Calculated properties

N diffusion along the coincidence interface of Cu(111) with bcc Ta(110), heterointerface cell of 14:10 surface cells at 10.2°, Ta lattice strained to fit by 3.1% and -2.7% by r2SCAN (remark: this method missed its lab check; an idealized interface; the defect probably lies lower away from the interface) -> [-101] diffusion activation energy, migration plus any defect formation 1.44 eV, [1-21] diffusion activation energy, migration plus any defect formation 1.44 eV, activation energy in the easiest direction minus the bulk value 0.37 eV, activation energy in the easiest direction minus the bulk value, plus the segregation energy -4.13 eV
shorted FeCAP made of (111)-oriented Pca21 Hf$_{0.5}$Zr$_{0.5}$O$_2$ and Ru(0001) electrodes, 6 cation planes thick, ordered alloy, hcp Ru strained to fit the film, abrupt single-domain model, polarization counted from cubic fluorite, with In in place of all the outermost cations and 1/2 O removed for each outermost cation at its top interface, polarized away from the top interface, planes counted from the interface that the polarization points away from by r²SCAN+rVV10 (remark: not checked against measurements) -> average Bader charge of the cations in cation plane 1 1.62 e, average Bader charge of the cations in cation plane 2 2.67 e, average Bader charge of the cations in cation plane 3 2.67 e, average Bader charge of the cations in cation plane 4 2.67 e, average Bader charge of the cations in cation plane 5 2.67 e, average Bader charge of the cations in cation plane 6 2.53 e
amorphous oxide of Ga and Zn in the atomic ratio 1:2, Ga atom (neighbours O at 1.79, 1.85, 1.86 and 1.90 Å; nearest metal Ga at 2.77 Å), defect-free quenched configuration #6 by HSE06 ΔSCF on r²SCAN geometries (remark: not checked against measurements; a learned potential made the glass) -> Ga 2p XPS binding energy shift vs. the mean over Ga atoms in the defect-free film -0.20 eV
lone W adatom on the Ir-alloyed Mo(110) surface, with Ir in 25% of top-layer sites by transition-state theory on r²SCAN+rVV10 (remark: not checked against measurements; the added element's arrangement is assumed) -> Γ$_{hop}$ per path in the easiest direction at 25 °C 1.1e-11 s⁻¹, Γ$_{hop}$ per path in the easiest direction at 100 °C 5.4e-07 s⁻¹, Γ$_{hop}$ per path in the easiest direction at 250 °C 0.12 s⁻¹, Γ$_{hop}$ per path in the easiest direction at 400 °C 110 s⁻¹
reaction Co(iPr-dad)* → Co* + iPr-dad* on Co/Si-terminated CoSi2(110), iPr-dad: 1,4-diisopropyl-1,4-diazabutadiene by harmonic transition-state theory on r²SCAN+rVV10//rev-vdW-DF2 (remark: the same calculation in rev-vdW-DF2 missed its lab check on barriers; no saddle was found on the path) -> lg(k$_{fwd}$/s⁻¹) at 200 °C 6.9, lg(k$_{fwd}$/s⁻¹) at 300 °C 8.2, lg(k$_{fwd}$/s⁻¹) at 400 °C 9.0, log10(k$_{rev}$/s⁻¹) at 300 °C, per site at unit coverages 5.0
SiBrCH3* → SiCH3* + Br* on Si-terminated HfSi(210) (b < c < a) by harmonic transition-state theory on r²SCAN+rVV10//rev-vdW-DF2 (remark: the same calculation in rev-vdW-DF2 missed its lab check on barriers; only an estimate, as no saddle converged) -> lg(k$_{fwd}$/s⁻¹) at 200 °C 11.8, lg(k$_{fwd}$/s⁻¹) at 300 °C 12.0, lg(k$_{fwd}$/s⁻¹) at 400 °C 12.1, log10(k$_{rev}$/s⁻¹) at 300 °C, per site at unit coverages 12.2
MgF$_2$ bulk (P42/mnm), etch reaction MgF2(s) + Htfac(g) → MgF(tfac)(g) + HF(g) (tfac = trifluoroacetylacetonate) by RPBE//r²SCAN+rVV10 (remark: only r2SCAN+rVV10 has a lab check's verdict) -> total reaction energy per atom removed 2.37 eV
amorphous oxide of Ga and Zn in the atomic ratio 5:1, Zn atom (bonded to 5 O; 2.47 Å from the defect) at an O vacancy (charge 0; the missing O was bonded to 1 Ga and 2 Zn; nearest metals Ga at 1.5 Å, Zn at 1.6 Å, Zn at 2.5 Å, Ga at 3.2 Å and Ga at 3.5 Å) by LAK on r²SCAN geometries (remark: such values missed their lab check; a learned potential made the glass) -> nuclear quadrupole coupling constant C_Q of ⁶⁷Zn 29.0 MHz
adsorbate-free W(110) surface, ordered monolayer of the phosphonic acid C6H2F5O3P (R-PO(OH)2 → RPO3H* + ½ H2, R = pentafluorophenyl), 2.83 × 10¹⁴ molecules/cm², 1 per cell by optB88-vdW on rev-vdW-DF2 geometries (remark: this kind of calculation missed its lab check; such changes were mostly too negative; noisy by about 0.05 eV) -> coating-induced work function change -1.04 eV
the reaction Al(N(CH3)2)(Cp)* → Al(Cp)* + N(CH3)2* on Al-terminated D023-ZrAl3(110) by harmonic transition-state theory on rev-vdW-DF2 (remark: this method missed its lab check on barriers) -> lg(k$_{fwd}$/s⁻¹) at 200 °C 5.3, lg(k$_{fwd}$/s⁻¹) at 300 °C 6.8, lg(k$_{fwd}$/s⁻¹) at 400 °C 7.8, log10(k$_{rev}$/s⁻¹) at 300 °C, per site at unit coverages 5.3
α-cristobalite SiO2(101) with 4.9 single silanols per nm², etch step (*O)SiF3 + HF(g) + MeOH(g) → *OH + CH3OH(g) + SiF4(g) (HF breaking the last Si-O back bond, with MeOH as the proton's relay; once the site has reacted with 2 HF), 1.63 nm² cell by transition-state theory on HSE06-D3(BJ)//r²SCAN+rVV10 (remark: r2SCAN+rVV10 missed its lab check on barriers; the products lie above the transition state; the saddle may be that of another motion) -> log10(k/s⁻¹) for barrier crossing from the adsorbed state at 25 °C 0.6, log10(k/s⁻¹) for barrier crossing from the adsorbed state at 250 °C 5.3, log10(k/s⁻¹) for barrier crossing from the adsorbed state at 600 °C 7.7
bare Ta(110) slab, Cl atom (bonded to Hf, and to 3 Ta of the surface; one of 2 alike) of intact adsorbed HfCl4, at a coverage of 0.81/nm² by RPBE ΔSCF on r²SCAN+rVV10 geometries (remark: its lab check passed, but had no case like this; partly dissociated, with a bond stretched by over 18%) -> Cl 2p3/2 binding energy (referenced to the Fermi level, calibrated to one measured line) 199.92 eV
the reaction Al(N(CH3)2)3* → Al(N(CH3)2)2* + N(CH3)2* on Al-terminated RuAl(100) precovered with 11.2 F per nm², 1.61 nm² cell by rev-vdW-DF2 (remark: this method missed its lab check on clean surfaces' barriers; the layer rearranges into a higher form than its reference, and a lower one may exist; the barrier may be too high, as the path starts above the reactants' lowest state; the search may have missed a lower arrangement of the layer) -> activation energy from the adsorbed reactant 1.29 eV
Aurivillius-phase Bi$_2$O$_9$SrTa$_2$ (No. 36), substitutional Ru on the Bi site (Ru$_\text{Bi}$) by HSE06 (remark: less sure for a partly filled d or f shell; a charge may not be stable; an unsure finite-size correction; the carriers may be the host's own; the host's gap is unsure) -> (+5/+4) level relative to the valence band maximum 0.12 eV, (+5/+4) level's depth below the conduction band minimum 3.64 eV
arsenic-doped 2H-MoS$_2$ (P63/mmc) at a doping level of 3.7×10²⁰ atoms/cm³ (1% S-site substitution), layered bulk, periodic dopants (q = 0), undoped r2SCAN+rVV10 cell, w/o SOC by TASK on r²SCAN+rVV10 geometries (remark: not checked against measurements) -> energy of the conduction valley at K relative to the valley between Γ and K (undoped host) -0.072 eV, change on doping in the energy of the conduction valley at K relative to the valley between Γ and K 0.009 eV
bixbyite In2O3 (Ia-3), Se on O's site, net spin 1 μB at charge +1 and 0 μB at charge 0 by HSE06 (remark: one charge is never the lowest (negative U)) -> ΔQ (+1/0) 4.49 amu^½ Å, maximum displacement of any atom between the q = +1 and q = 0 geometries 0.34 Å
GeSe$_2$ with an amorphous structure, one Cl2 molecule, site of lowest insertion energy in one supercell, nearest atom of the unperturbed glass 3.35 Å from its center, tightest contact Cl–Se 2.66 Å, thermal motion neglected by r²SCAN+rVV10 (remark: a learned potential made the glass; for the intact gas, which may also react with the glass; the gas is partly an ion, which semilocal DFT favours) -> harmonic vibrational frequency of the guest's highest mode with the glass atoms frozen 290 cm-1, 2nd largest harmonic wavenumber of the guest species with the host immobilized 170 cm-1, 3rd highest harmonic frequency of the guest (host atoms fixed) 160 cm-1, rigid-host harmonic frequency ω of guest mode 4 (in descending order of frequency) 110 cm-1, rigid-host harmonic frequency ω of guest mode 5 (in descending order of frequency) 100 cm-1, rigid-host harmonic frequency ω of guest mode 6 (in descending order of frequency) 80 cm-1
Si–C scission (cluster: Si(OH)$_3$-CH$_3$, model for: low-k SiCOH, etchant: aq. F⁻), no extra explicit H2O, [etchant] = 1 M, associative mechanism by B3LYP-D4/C-PCM (remark: this method missed its lab check; B3LYP-D4 and ωB97M-V disagree, so the saddle may be misplaced; with so few waters the barrier may be far off) -> rise in G at 25 °C evaluated between the same two points as the ωB97M-V barrier 150.8 kJ/mol
non-polar orthorhombic (Pbcn) Hf0.5Zr0.5O2 with Al on 12.5% of the cation sites and W on 6.25% of the cation sites, stress-free, one quasi-random Hf13Zr13Al4W2O64 cell by HSE06 on r²SCAN+rVV10 geometries (remark: not checked against measurements) -> E − E_Pca2_1 -46.5 meV per formula unit
(001) face of monoclinic HfO$_2$, reconstructed while bare and then modified by O-to-S exchange at 11.4 per nm², recoil ejection of S from the surface, T = 0 K, cell area A = 1.06 nm², outward recoil ⊥ surface, S bound to 6 substrate Hf atoms, height −1.84 Å relative to the topmost atom by r²SCAN molecular dynamics (remark: not checked against measurements; it passes close to another atom; from the kinematics of one elastic head-on hit from behind, so not a sputtering threshold) -> lowest helium ion kinetic energy that can impart the threshold recoil 24.9 eV, lowest neon ion kinetic energy that can impart the threshold recoil 10.4 eV, lowest argon ion kinetic energy that can impart the threshold recoil 9.95 eV, lowest krypton ion kinetic energy that can impart the threshold recoil 12.3 eV, lowest xenon ion kinetic energy that can impart the threshold recoil 15.6 eV, threshold electron energy for knock-on ejection 128 keV
wurtzite CdSe (P63mc), interstitial Pd, with the pure elements as reservoirs by rev-vdW-DF2 with HSE06 band edges (remark: a lower state may be missing; not checked against measurements) -> defect formation energy E^f for a mid-gap Fermi level 1.15 eV, most stable charge state with the Fermi level at midgap 0.00 e
reaction Ir(cod)(Cp)* → Ir(cod)* + (Cp)* on Ir(100), cod: 1,5-cyclooctadiene by rev-vdW-DF2 (remark: this method puts whole depositions too far uphill) -> ΔE$_{rxn}$ (species adsorbed separately) -3.95 eV
an O vacancy near the interface of amorphous ZrO2 on amorphous Al2O3, 0.1 Å into the amorphous Al2O3 from interface 1 by HSE06 (remark: one site in one model; one charge is only metastable; the glass itself may hold the carrier; this method missed its lab check) -> (-1/-2) charge transition level above the VBM of amorphous ZrO$_2$ 5.08 eV
zincblende AsGa, substitutional Be on the Ga site paired with a vacancy on the As sublattice (Be$_\text{Ga}$–V$_\text{As}$), net spin moment: 0 μB for charge 0, 1 μB for charge -1, metastable defect configuration for charge 0 by HISS (remark: one charge is never the lowest (negative U); this method missed its lab check) -> (0/-1) level relative to the valence band maximum 1.35 eV, (0/-1) level's depth below the conduction band minimum 0.37 eV
amorphous phase of In-Ga-Zn-O with 5:1:6 cation stoichiometry, Zn atom (bonded to 4 O; 3.59 Å from the defect) at an O vacancy (charge 0; the missing O was bonded to 2 In and 2 Zn; nearest metals In at 1.7 Å, Zn at 1.7 Å, In at 2.4 Å, Zn at 2.7 Å and Zn at 3.1 Å) by r2SCAN (remark: not checked against measurements; a learned potential made the glass; with the core hole its sign may differ) -> Zn 1s binding energy shift in the initial-state approximation, relative to the Zn mean in the pristine film -0.35 eV, initial-state Zn 1s core-level shift (CLS) from the same atom's binding energy in the pristine structure 0.13 eV
adsorbate-free Co(0001) surface, ordered monolayer of the alkyne C20H38 (R-C≡CH → RCC* + ½ H2, R = octadecyl), 5.44 × 10¹⁴ molecules/cm², 2 per cell by optB88-vdW on rev-vdW-DF2 geometries (remark: this kind of calculation missed its lab check; such changes were mostly too negative; noisy by about 0.05 eV) -> coating-induced work function change -1.37 eV
zircon-type HfO$_4$Si, substitutional Ru on the Si site (Ru$_\text{Si}$) by HSE06 (remark: a further charge may be stable) -> most positive thermodynamically stable charge state 2 e, lowest stable net charge -4 e
amorphous-state ZrF$_4$, reaction Zr* + 4 F* + 3 Zn(C2H5)2(g) → Zr vacancy + ZrF(C2H5)3(g) + 3 ZnF(C2H5)(g) at a top Zr atom (originally bonded to 6 F), A = 1.39 nm² per surface cell by HSE06-D3(BJ)//r²SCAN+rVV10 (remark: r2SCAN+rVV10 missed its lab check on which materials etch; one site of one small amorphous model) -> total reaction energy per atom removed 6.36 eV
HfO$_2$/SiO$_2$/strained-Si$_{0.75}$Ge$_{0.25}$(001) stack (Si in-plane lattice parameter), Si atom (bonded to 1 H at 1.48 Å, 2 Si at 2.32 to 2.33 Å and 1 Ge at 2.38 Å; bonded to the added H; 1.6 Å into the Si0.75Ge0.25 from the Si0.75Ge0.25/SiO2 interface at the channel's upper face) at a Si vacancy with added 2 H (charge -1; spin moment 1 μB; 2.5 Å into the Si0.75Ge0.25 from the Si0.75Ge0.25/SiO2 interface at the channel's upper face) in a stack by PBEsol ΔSCF on HSE06 geometries (remark: atoms' shifts narrowly missed their lab check; one small model of the interface; the alloy is an ordered stand-in; the frozen core made Si's shifts 12% too large in test molecules) -> initial-state part of the defect-induced Si 2p BE shift (same atom, with vs. without the defect) -0.47 eV, final-state contribution to the Si 2p core-level shift relative to the same atom without the defect 0.17 eV
prereaction complex for the ligand exchange InF$_3$(g) + GeH$_4$(g) → InHF$_2$(g) + GeH$_3$F(g), 2S+1 = 1 by ωB97X-D3(BJ) -> relative entropy at 298 K and 1 bar (vs. separated reactants) -105.9 J/(mol K), length of the extra indium-germanium bond connecting the two reaction partners 3.13 Å, In-Ge Mayer bond order (extra bond between the reactants) 0.18, Hirshfeld partial charge summed over the first reactant's atoms -0.22 e
AlH(iPr-amd) adsorbed on Al-terminated Ni2Al3(10-11), iPr-amd: N,N'-diisopropylacetamidinate by optB88-vdW//rev-vdW-DF2 (remark: the same calculation in rev-vdW-DF2 missed its lab check) -> formation energy referenced to solid Al and gas-phase CH$_4$, NH$_3$ and H$_2$ 3.63 eV
interstitial H near the interface of SiO2 on the polar faces of Al0.25Ga0.75N, 3.6 Å into the amorphous SiO2 from interface 1, the metal face, (0001), of Al0.25Ga0.75N against SiO2, bonded to 1 O at charge +1, bonded to 1 Si at charge -1, Fermi level at the VBM of Al0.25Ga0.75N, against H2 molecules by HSE06 (remark: one site in one model; the defect moves or rebonds away from this site; not converged with the cell's size; not checked against measurements) -> formation energy of the defect with charge q = 0 2.22 eV, formation energy of the defect with charge q = -1 3.64 eV